Formula & Space group & Case & Theory & Remark & Result \\
\hline
HfZrMo2S4Se4 & C2/m & - & GFN1-xTB (tight binding) & doubtful: it relaxed to a cell whose proportions differ from the given one's by over 8% & calculated E_gap 0.00 eV \\
Ti6C5Se & C2/m & - & SevenNet-0 (machine-learned potential) & - & E_f -0.90 eV/atom \\
Nb13LiO33 & C2/m & +0.75% shear deformation between [100] and [010] & BEEF-vdW & doubtful: the cells may differ in a second way, such as a distortion that only some of them made, so their differences needn't come from the stated change & calculated direct band gap 2.429 eV \\
IrCr5 & P4/mmm & at 2 GPa & MACE-MPA-0 (machine-learned potential) & - & volume 12.3 Å³ per atom \\
CsSnTe2 & I4/mcm & - & optB86b-vdW & - & density of states N(E) averaged over approximately EF ± 0.2 eV 0.417 states/eV per atom \\
Ga2Ru4MnMg & P4/mmm & - & r2SCAN+rVV10 & doubtful & E_f -0.23 eV/atom \\
NbAl2 & P6422 & - & rev-vdW-DF2 & - & density of states N(E) averaged over approximately EF ± 0.2 eV 0.793 states/eV per atom \\
BiPSe3 & P2_1/m & in the unit cell of BiAsSe3 & evGW@r2SCAN & - & calculated E_gap 0.73 eV \\